Calculated properties

indium gallium oxide (amorphous, 1 In per 2 Ga), O atom (bonded to 1 In and 3 Ga; to 3 Ga without the defect; 3.34 Å from the defect) at interstitial H (charge -1; as a hydroxyl; nearest metals Ga at 2.4 Å, Ga at 2.6 Å, In at 2.6 Å, Ga at 2.7 Å and In at 3.0 Å) by HSE06 on r²SCAN geometries (remark: such values missed their lab check; a learned potential made the glass; metals trap two of the electrons, and in HSE06 such forms are almost never as stable as charge +1) → ¹⁷O quadrupole coupling C_Q (eQV_zz/h) 4.70 MHz
In-Ga-Zn oxide (amorphous, 2:3:1 metal atomic ratio), O atom (bonded to 1 In, 1 Ga and 1 Zn; 3.49 Å from the defect) at interstitial H (charge -1; as H on metal; nearest metals Ga at 1.6 Å, Ga at 2.3 Å, Ga at 2.5 Å, Ga at 2.7 Å and Ga at 3.0 Å) by HSE06 on r²SCAN geometries (remark: such values missed their lab check; a learned potential made the glass; usually not the lowest form at this charge) → ¹⁷O quadrupole coupling C_Q (eQV_zz/h) 5.02 MHz
gallium zinc oxide (amorphous, 1 Ga per 5 Zn), O atom (bonded to 1 Ga and 3 Zn; 2.56 Å from the defect) at an O vacancy holding two H (charge +2; as one H on metal and a hydroxyl; the missing O was bonded to 1 Ga and 3 Zn; nearest metals Ga at 1.7 Å, Zn at 2.1 Å, Zn at 2.1 Å, Zn at 2.3 Å and Zn at 3.4 Å) by r2SCAN (remark: such values missed their lab check; a learned potential made the glass) → ¹⁷O quadrupole coupling C_Q (eQV_zz/h) -2.80 MHz, asymmetry η_Q of the quadrupole coupling tensor 0.86
gallium zinc oxide (amorphous, 5 Ga per 1 Zn), O atom (bonded to 3 Ga at 1.83 to 2.06 Å), defect-free, melt-quenched sample 7 by LAK on r²SCAN geometries (remark: such values missed their lab check; a learned potential made the glass) → ¹⁷O quadrupole coupling C_Q (eQV_zz/h) 4.61 MHz
indium zinc oxide (amorphous, 1 In per 3 Zn), O atom (bonded to 1 In and 3 Zn; 3.63 Å from the defect) at interstitial H (charge -1; as H on metal; nearest metals Zn at 1.6 Å, Zn at 1.7 Å, In at 3.0 Å, Zn at 3.0 Å and In at 3.1 Å) by HSE06 on r²SCAN geometries (remark: such values missed their lab check; a learned potential made the glass; the structure isn't a minimum in HSE06; usually not the lowest form at this charge) → ¹⁷O quadrupole coupling C_Q (eQV_zz/h) 1.82 MHz
amorphous In-Ga oxide (In:Ga = 1:1), O atom (neighbours Ga at 1.88 Å (which has 4 O), Ga at 1.93 Å (4 O), Ga at 1.95 Å (4 O); 2.36 Å from the defect) at an O vacancy holding one H (charge +1; as H on metal; the missing O was bonded to 2 In and 2 Ga; nearest metals Ga at 2.1 Å, In at 2.2 Å, Ga at 2.4 Å, In at 2.9 Å and In at 3.4 Å) by r2SCAN (remark: such values missed their lab check; a learned potential made the glass; the structure isn't a minimum in HSE06) → ¹⁷O quadrupole coupling C_Q (eQV_zz/h) 6.69 MHz, asymmetry η_Q of the quadrupole coupling tensor 0.25
gallium zinc oxide (amorphous, 1 Ga per 1 Zn), O atom (neighbours Ga at 1.91 Å (which has 5 O), Zn at 2.01 Å (5 O), Zn at 2.06 Å (4 O), Zn at 2.07 Å (4 O); 2.72 Å from the defect) at an O vacancy (charge 0; the missing O was bonded to 2 Ga and 1 Zn; nearest metals Ga at 1.5 Å, Ga at 1.6 Å, Zn at 2.3 Å, Zn at 3.3 Å and Ga at 3.6 Å) by LAK on r²SCAN geometries (remark: such values missed their lab check; a learned potential made the glass) → ¹⁷O quadrupole coupling C_Q (eQV_zz/h) -2.21 MHz, asymmetry η_Q of the quadrupole coupling tensor 0.67
amorphous In-Ga oxide (In:Ga = 2:1), O atom (bonded to 2 In and 1 Ga at 1.81 to 2.12 Å), defect-free, quenched sample 3 by LAK on r²SCAN geometries (remark: such values missed their lab check; a learned potential made the glass) → ¹⁷O quadrupole coupling C_Q (eQV_zz/h) 4.92 MHz
gallium zinc oxide (amorphous, 2 Ga per 1 Zn), O atom (bonded to 3 Ga; 1.72 Å from the defect) at interstitial H (charge +1; as a hydroxyl; nearest metals Ga at 2.4 Å, Ga at 2.5 Å, Zn at 2.5 Å, Ga at 2.6 Å and Ga at 3.4 Å) by LAK on r²SCAN geometries (remark: such values missed their lab check; a learned potential made the glass; includes a lasting rearrangement of the glass) → ¹⁷O quadrupole coupling C_Q (eQV_zz/h) -4.70 MHz
In-Ga-Zn oxide (amorphous, 5:1:3 metal atomic ratio), O atom (bonded to 3 In and 1 Zn; 3.65 Å from the defect) at interstitial H (charge -1; as H on metal; nearest metals Zn at 1.7 Å, Zn at 1.9 Å, In at 2.3 Å, Ga at 2.4 Å and Zn at 3.1 Å) by r2SCAN (remark: such values missed their lab check; a learned potential made the glass; usually not the lowest form at this charge; the sign means little, as η is near 1) → ¹⁷O quadrupole coupling C_Q (eQV_zz/h) 2.11 MHz, asymmetry η_Q of the quadrupole coupling tensor 0.96
In-Ga-Zn oxide (amorphous, 2:1:3 metal atomic ratio), O atom (bonded to 1 In, 1 Ga and 2 Zn; 2.88 Å from the defect) at interstitial H (charge -1; as a hydroxyl; nearest metals Zn at 2.3 Å, Zn at 2.4 Å, Zn at 2.5 Å, Zn at 2.6 Å and In at 2.8 Å) by HSE06 on r²SCAN geometries (remark: such values missed their lab check; a learned potential made the glass; metals trap two of the electrons, and in HSE06 such forms are almost never as stable as charge +1; includes a lasting rearrangement of the glass) → ¹⁷O quadrupole coupling C_Q (eQV_zz/h) 3.32 MHz
In-Ga-Zn oxide (amorphous, 3:2:1 metal atomic ratio), O atom (bonded to 3 Ga; 2.68 Å from the defect) at an O vacancy with one H 6.8 Å away (charge +1; as H on metal; the missing O was bonded to 2 In, 1 Ga and 1 Zn; the metals nearest to the vacant site are Zn at 1.9 Å, In at 1.9 Å, Ga at 2.3 Å, In at 2.5 Å and In at 3.4 Å) by LAK on r²SCAN geometries (remark: such values missed their lab check; a learned potential made the glass; includes a lasting rearrangement of the glass) → ¹⁷O quadrupole coupling C_Q (eQV_zz/h) 5.26 MHz
In-Ga-Zn oxide (amorphous, 1:3:6 metal atomic ratio), O atom (bonded to 1 Ga and 2 Zn; to 2 Ga and 1 Zn without the defect; 1.93 Å from the defect) at an O vacancy (charge +2; the missing O was bonded to 1 Ga and 3 Zn; nearest metals Zn at 2.2 Å, Ga at 2.3 Å, Zn at 2.5 Å, Zn at 2.6 Å and Ga at 3.1 Å) by r2SCAN (remark: such values missed their lab check; a learned potential made the glass; includes a lasting rearrangement of the glass) → ¹⁷O quadrupole coupling C_Q (eQV_zz/h) -4.95 MHz, asymmetry η_Q of the quadrupole coupling tensor 0.55
amorphous In-Zn oxide (In:Zn = 1:2), O atom (bonded to 2 In and 2 Zn at 1.98 to 2.15 Å), defect-free, quenched sample 6 by LAK on r²SCAN geometries (remark: such values missed their lab check; a learned potential made the glass; the sign means little, as η is near 1) → ¹⁷O quadrupole coupling C_Q (eQV_zz/h) 1.75 MHz
indium gallium oxide (amorphous, 1 In per 5 Ga), O atom (of a hydroxyl; neighbours Ga at 2.00 Å (which has 5 O), In at 2.23 Å (6 O), Ga at 2.26 Å (6 O); H at 0.981 Å; 0.98 Å from the defect) at interstitial H (charge +1; as a hydroxyl; nearest metals Ga at 2.4 Å, Ga at 2.6 Å, Ga at 2.7 Å, In at 2.8 Å and In at 2.9 Å) by LAK on r²SCAN geometries (remark: such values missed their lab check; a learned potential made the glass) → ¹⁷O quadrupole coupling C_Q (eQV_zz/h) -5.40 MHz, asymmetry η_Q of the quadrupole coupling tensor 0.53
InGaZnO₄ in a low-density amorphous state at 5.53 g/cm³, O atom (neighbours Ga at 1.81 Å (which has 4 O), Ga at 1.83 Å (4 O), In at 2.26 Å (3 O); 2.77 Å from the defect) at an O vacancy with one H 2.5 Å away (charge -1; as H on metal; the missing O was bonded to 4 In; the metals nearest to the vacant site are In at 1.9 Å, In at 2.0 Å, In at 2.5 Å, In at 2.7 Å and Ga at 3.6 Å) by r2SCAN (remark: such values missed their lab check; a learned potential made the glass; metals trap two of the electrons, and in HSE06 such forms are almost never as stable as charge +1; includes a lasting rearrangement of the glass) → ¹⁷O quadrupole coupling C_Q (eQV_zz/h) 5.73 MHz, asymmetry η_Q of the quadrupole coupling tensor 0.42
indium zinc oxide (amorphous, 2 In per 1 Zn), O atom (bonded to 1 In and 3 Zn; 3.87 Å from the defect) at interstitial H (charge -1; as a hydroxyl; nearest metals Zn at 2.5 Å, In at 2.5 Å, Zn at 2.5 Å, In at 2.9 Å and Zn at 3.1 Å) by LAK on r²SCAN geometries (remark: such values missed their lab check; a learned potential made the glass; it may ionize in a larger cell; metals trap two of the electrons, and in HSE06 such forms are almost never as stable as charge +1) → ¹⁷O quadrupole coupling C_Q (eQV_zz/h) 1.82 MHz
amorphous In-Ga-Zn oxide (In:Ga:Zn = 1:4:1), O atom (bonded to 1 In, 1 Ga and 1 Zn at 1.86 to 2.05 Å), defect-free, quenched sample 7 by r²SCAN with semicore states (remark: such values missed their lab check; a learned potential made the glass) → ¹⁷O quadrupole coupling C_Q (eQV_zz/h) 5.12 MHz
indium gallium oxide (amorphous, 3 In per 1 Ga), O atom (bonded to 3 In; 2.84 Å from the defect) at interstitial H (charge -1; as a hydroxyl; nearest metals Ga at 2.4 Å, In at 2.4 Å, In at 2.5 Å, In at 2.7 Å and In at 3.5 Å) by HSE06 on r²SCAN geometries (remark: such values missed their lab check; a learned potential made the glass; metals trap two of the electrons, and in HSE06 such forms are almost never as stable as charge +1; includes a lasting rearrangement of the glass) → ¹⁷O quadrupole coupling C_Q (eQV_zz/h) 6.06 MHz
In-Ga-Zn oxide (amorphous, 2:1:1 metal atomic ratio), O atom (neighbours Ga at 1.91 Å (which has 5 O), Ga at 2.02 Å (4 O), In at 2.12 Å (6 O), In at 2.43 Å (7 O); 2.51 Å from the defect) at an O vacancy with one H 2.1 Å away (charge -1; as H on metal; the missing O was bonded to 2 Ga and 1 Zn; the metals nearest to the vacant site are Ga at 1.6 Å, Zn at 1.9 Å, Ga at 1.9 Å, Ga at 2.7 Å and Zn at 3.4 Å) by HSE06 on r²SCAN geometries (remark: such values missed their lab check; a learned potential made the glass; it may ionize in a larger cell; metals trap two of the electrons, and in HSE06 such forms are almost never as stable as charge +1) → ¹⁷O quadrupole coupling C_Q (eQV_zz/h) 3.13 MHz, asymmetry η_Q of the quadrupole coupling tensor 0.69
amorphous Ga₂O₃ (a-Ga₂O₃), O atom (bonded to 3 Ga; 3.76 Å from the defect) (the lower in coupling of 2 such) at interstitial H (charge +1; as a hydroxyl; nearest metals Ga at 2.4 Å, Ga at 2.4 Å, Ga at 2.6 Å, Ga at 2.7 Å and Ga at 3.4 Å) by r2SCAN (remark: such values missed their lab check; a learned potential made the glass) → ¹⁷O quadrupole coupling C_Q (eQV_zz/h) 4.73 MHz, asymmetry η_Q of the quadrupole coupling tensor 0.52
amorphous In-Ga-Zn oxide (In:Ga:Zn = 3:1:1), O atom (bonded to 2 In and 1 Ga; 3.96 Å from the defect) at an O vacancy with one H 2.1 Å away (charge -1; as H on metal; the missing O was bonded to 1 In and 3 Zn; the metals nearest to the vacant site are Zn at 1.6 Å, Zn at 1.9 Å, In at 2.0 Å, Zn at 2.7 Å and Zn at 3.3 Å) by r2SCAN (remark: such values missed their lab check; a learned potential made the glass; it may ionize in a larger cell; metals trap two of the electrons, and in HSE06 such forms are almost never as stable as charge +1) → ¹⁷O quadrupole coupling C_Q (eQV_zz/h) 3.05 MHz, asymmetry η_Q of the quadrupole coupling tensor 0.28
In-Ga-Zn oxide (amorphous, 4:1:1 metal atomic ratio), O atom (bonded to 2 In and 1 Ga at 1.89 to 2.24 Å), defect-free, melt-quenched sample 5 by r²SCAN with semicore states (remark: such values missed their lab check; a learned potential made the glass) → ¹⁷O quadrupole coupling C_Q (eQV_zz/h) 4.85 MHz
indium zinc oxide (amorphous, 5 In per 1 Zn), O atom (bonded to 4 In; 3.30 Å from the defect) at an O vacancy (charge +2; the missing O was bonded to 4 In; nearest metals In at 2.1 Å, In at 2.4 Å, In at 2.6 Å, In at 3.1 Å and In at 3.1 Å) by HSE06 on r²SCAN geometries (remark: such values missed their lab check; a learned potential made the glass) → ¹⁷O quadrupole coupling C_Q (eQV_zz/h) -2.68 MHz